Calculated properties

Task: estimate the r2SCAN+SOC result for electrons in CaCO3-IIIb (P-1).
Answer: highest power factor over relaxation time (300 K) 9.9 ×10¹⁰ W/(m K² s), highest power factor over relaxation time (600 K) 15 ×10¹⁰ W/(m K² s) and highest power factor over relaxation time (900 K) 16 ×10¹⁰ W/(m K² s)

Task: estimate the HSE06+SOC result for holes in the valence band of BaZn(SeO4)2 (R-3).
Answer: highest power factor over relaxation time (300 K) 22 ×10¹⁰ W/(m K² s), highest power factor over relaxation time (600 K) 25 ×10¹⁰ W/(m K² s) and highest power factor over relaxation time (900 K) 24 ×10¹⁰ W/(m K² s)

Q: What does r2SCAN+SOC give for holes in ZnAl2SeS3 (P1)?
A: The highest power factor over relaxation time (300 K) is 19 ×10¹⁰ W/(m K² s), the highest power factor over relaxation time (600 K) is 35 ×10¹⁰ W/(m K² s) and the highest power factor over relaxation time (900 K) is 42 ×10¹⁰ W/(m K² s).

Q: What does HSE06+SOC give for holes in orthorhombic Sb2Se3 (Pnma)?
A: The highest power factor over relaxation time (300 K) is 11 ×10¹⁰ W/(m K² s), the highest power factor over relaxation time (600 K) is 20 ×10¹⁰ W/(m K² s) and the highest power factor over relaxation time (900 K) is 31 ×10¹⁰ W/(m K² s).

Q: What does r2SCAN+SOC give for holes in the valence band of SrCF (C2/m) (remark: The holes are so heavy that they may hop rather than move in bands, which the calculation assumes)?
A: The highest power factor over relaxation time (300 K) is 8.1 ×10¹⁰ W/(m K² s), the highest power factor over relaxation time (600 K) is 11 ×10¹⁰ W/(m K² s) and the highest power factor over relaxation time (900 K) is 10 ×10¹⁰ W/(m K² s).

Q: What does r2SCAN+SOC give for electrons in K3HSe2O8 (C2/c)?
A: The highest power factor over relaxation time (300 K) is 3.1 ×10¹⁰ W/(m K² s), the highest power factor over relaxation time (600 K) is 8.7 ×10¹⁰ W/(m K² s) and the highest power factor over relaxation time (900 K) is 15 ×10¹⁰ W/(m K² s).

Task: estimate the r2SCAN+SOC result for holes in Zn2GeO4 (P4122).
Answer: highest power factor over relaxation time (300 K) 28 ×10¹⁰ W/(m K² s), highest power factor over relaxation time (600 K) 46 ×10¹⁰ W/(m K² s) and highest power factor over relaxation time (900 K) 48 ×10¹⁰ W/(m K² s)

Q: What does r2SCAN+SOC give for electrons as charge carriers in Mg2GaSbN4 (Pmn21)?
A: The highest power factor over relaxation time (300 K) is 1.8 ×10¹⁰ W/(m K² s), the highest power factor over relaxation time (600 K) is 4.9 ×10¹⁰ W/(m K² s) and the highest power factor over relaxation time (900 K) is 8.9 ×10¹⁰ W/(m K² s).

Task: estimate the r2SCAN+SOC result for electrons as charge carriers in perovskite HoScO3.
Answer: highest power factor over relaxation time (300 K) 22 ×10¹⁰ W/(m K² s), highest power factor over relaxation time (600 K) 39 ×10¹⁰ W/(m K² s) and highest power factor over relaxation time (900 K) 43 ×10¹⁰ W/(m K² s)

Q: What does r2SCAN+SOC give for holes in CaSn2S3 (I4/mmm) (remark: The undoped crystal's own electrons and holes change the coefficient by 10 μV/K or more up to 10¹⁹ per cm³ at 600 K and up to 10¹⁹ at 900 K, and the second set's often at heavier doping and lower temperature too. Those values hang on the gap, and on giving electrons and holes the same relaxation time. r2SCAN usually makes a gap too narrow. HSE06 gives these bands a gap of 0.47 eV)?
A: The highest power factor over relaxation time (300 K) is 8.9 ×10¹⁰ W/(m K² s), the highest power factor over relaxation time (600 K) is 22 ×10¹⁰ W/(m K² s) and the highest power factor over relaxation time (900 K) is 42 ×10¹⁰ W/(m K² s).

Q: What does r2SCAN+SOC give for holes in the valence band of strontium phosphide (Sr5P4) (Cmce) (remark: The undoped crystal's own electrons and holes change the coefficient by 10 μV/K or more up to 10¹⁸ per cm³ at 900 K, and the second set's often at heavier doping and lower temperature too. Those values hang on the gap, and on giving electrons and holes the same relaxation time. r2SCAN usually makes a gap too narrow. HSE06 gives these bands a gap of 1.49 eV)?
A: The highest power factor over relaxation time (300 K) is 6.8 ×10¹⁰ W/(m K² s), the highest power factor over relaxation time (600 K) is 13 ×10¹⁰ W/(m K² s) and the highest power factor over relaxation time (900 K) is 17 ×10¹⁰ W/(m K² s).

Task: estimate the r2SCAN+SOC result for holes in the valence band of erbium phosphide (ErP) (Fm-3m) (remark: The undoped crystal's own electrons and holes change the coefficient by 10 μV/K or more up to 10²⁰ per cm³ at 300 K, up to 10²¹ at 600 K and up to 10²¹ at 900 K, and the second set's often at heavier doping and lower temperature too. Those values, of which some even have their sign reversed, hang on the overlap, and on giving electrons and holes the same relaxation time. r2SCAN can close a real gap. In the DFT code and without spin-orbit coupling, HSE06 gives these bands no gap).
Answer: highest power factor over relaxation time (300 K) 0.69 ×10¹⁰ W/(m K² s), highest power factor over relaxation time (600 K) 3.0 ×10¹⁰ W/(m K² s) and highest power factor over relaxation time (900 K) 6.3 ×10¹⁰ W/(m K² s)

Task: estimate the r2SCAN+SOC result for holes in the valence band of platinum indium oxide (PtIn8O8) (Fm-3m) (remark: The undoped crystal's own electrons and holes change the coefficient by 10 μV/K or more up to 10¹⁸ per cm³ at 900 K, and the second set's often at heavier doping and lower temperature too. Those values hang on the gap, and on giving electrons and holes the same relaxation time. r2SCAN usually makes a gap too narrow. HSE06 gives these bands a gap of 1.66 eV).
Answer: highest power factor over relaxation time (300 K) 16 ×10¹⁰ W/(m K² s), highest power factor over relaxation time (600 K) 19 ×10¹⁰ W/(m K² s) and highest power factor over relaxation time (900 K) 19 ×10¹⁰ W/(m K² s)

Q: What does r2SCAN+SOC give for holes in the valence band of barium zinc antimonide (Ba2ZnSb2) (Ibam) (remark: The undoped crystal's own electrons and holes change the coefficient by 10 μV/K or more up to 10¹⁹ per cm³ at 600 K and up to 10¹⁹ at 900 K, and the second set's often at heavier doping and lower temperature too. Those values hang on the gap, and on giving electrons and holes the same relaxation time. r2SCAN usually makes a gap too narrow. HSE06 gives these bands a gap of 0.58 eV)?
A: The highest power factor over relaxation time (300 K) is 6.0 ×10¹⁰ W/(m K² s), the highest power factor over relaxation time (600 K) is 19 ×10¹⁰ W/(m K² s) and the highest power factor over relaxation time (900 K) is 34 ×10¹⁰ W/(m K² s).

Q: What does r2SCAN+SOC give for holes in the valence band of ordered Mg0.5Cd0.5Te (Cm)?
A: The highest power factor over relaxation time (300 K) is 7.1 ×10¹⁰ W/(m K² s), the highest power factor over relaxation time (600 K) is 19 ×10¹⁰ W/(m K² s) and the highest power factor over relaxation time (900 K) is 33 ×10¹⁰ W/(m K² s).

Q: What does r2SCAN+SOC give for holes in the valence band of SrZn(OH)4·H2O (P-1) (remark: The holes are so heavy that they may hop rather than move in bands, which the calculation assumes)?
A: The highest power factor over relaxation time (300 K) is 14 ×10¹⁰ W/(m K² s), the highest power factor over relaxation time (600 K) is 15 ×10¹⁰ W/(m K² s) and the highest power factor over relaxation time (900 K) is 15 ×10¹⁰ W/(m K² s).

Q: What does r2SCAN+SOC give for holes in the valence band of barium gold telluride (BaAu2Te2) (I41/amd)?
A: The highest power factor over relaxation time (300 K) is 7.0 ×10¹⁰ W/(m K² s), the highest power factor over relaxation time (600 K) is 20 ×10¹⁰ W/(m K² s) and the highest power factor over relaxation time (900 K) is 32 ×10¹⁰ W/(m K² s).

Q: What does r2SCAN+SOC give for electrons as charge carriers in tantalum vanadium oxide (TaVO5) (P4/n)?
A: The highest power factor over relaxation time (300 K) is 11 ×10¹⁰ W/(m K² s), the highest power factor over relaxation time (600 K) is 26 ×10¹⁰ W/(m K² s) and the highest power factor over relaxation time (900 K) is 40 ×10¹⁰ W/(m K² s).

Q: What does r2SCAN+SOC give for electrons in Ba2ZrTiO6 (Fm-3m)?
A: The highest power factor over relaxation time (300 K) is 28 ×10¹⁰ W/(m K² s), the highest power factor over relaxation time (600 K) is 68 ×10¹⁰ W/(m K² s) and the highest power factor over relaxation time (900 K) is 100 ×10¹⁰ W/(m K² s).

Q: What does r2SCAN+SOC give for holes in the valence band of silver cadmium indium selenide (AgCd2InSe4) (I-42m) (remark: The undoped crystal's own electrons and holes change the coefficient by 10 μV/K or more up to 10¹⁹ per cm³ at 900 K, and the second set's often at heavier doping and lower temperature too. Those values hang on the gap, and on giving electrons and holes the same relaxation time. r2SCAN usually makes a gap too narrow. HSE06 gives these bands a gap of 1.13 eV)?
A: The highest power factor over relaxation time (300 K) is 7.9 ×10¹⁰ W/(m K² s), the highest power factor over relaxation time (600 K) is 28 ×10¹⁰ W/(m K² s) and the highest power factor over relaxation time (900 K) is 46 ×10¹⁰ W/(m K² s).

Task: estimate the HSE06+SOC result for holes in the valence band of calcium phosphide (Ca3P2) (C2/m).
Answer: highest power factor over relaxation time (300 K) 11 ×10¹⁰ W/(m K² s), highest power factor over relaxation time (600 K) 15 ×10¹⁰ W/(m K² s) and highest power factor over relaxation time (900 K) 18 ×10¹⁰ W/(m K² s)

Q: What does r2SCAN+SOC give for holes in Cd4TeSe3 (Pmm2) (remark: The undoped crystal's own electrons and holes change the coefficient by 10 μV/K or more up to 10¹⁸ per cm³ at 900 K, and the second set's often at heavier doping and lower temperature too. Those values hang on the gap, and on giving electrons and holes the same relaxation time. r2SCAN usually makes a gap too narrow. HSE06 gives these bands a gap of 1.16 eV)?
A: The highest power factor over relaxation time (300 K) is 6.3 ×10¹⁰ W/(m K² s), the highest power factor over relaxation time (600 K) is 15 ×10¹⁰ W/(m K² s) and the highest power factor over relaxation time (900 K) is 25 ×10¹⁰ W/(m K² s).

Task: estimate the HSE06+SOC result for electrons in Ga3AlN4 (P-43m).
Answer: highest power factor over relaxation time (300 K) 2.0 ×10¹⁰ W/(m K² s), highest power factor over relaxation time (600 K) 5.5 ×10¹⁰ W/(m K² s) and highest power factor over relaxation time (900 K) 9.9 ×10¹⁰ W/(m K² s)

Q: What does r2SCAN+SOC give for electrons as charge carriers in GeAs2Te4 (R-3m) (remark: The undoped crystal's own electrons and holes change the coefficient by 10 μV/K or more up to 10¹⁸ per cm³ at 300 K, up to 10¹⁹ at 600 K and up to 10²⁰ at 900 K, and the second set's often at heavier doping and lower temperature too. Those values hang on the gap, and on giving electrons and holes the same relaxation time. r2SCAN usually makes a gap too narrow. HSE06 gives these bands a gap of 0.31 eV)?
A: The highest power factor over relaxation time (with a coefficient of at least 100 microvolt per K, 300 K) is 17 ×10¹⁰ W/(m K² s).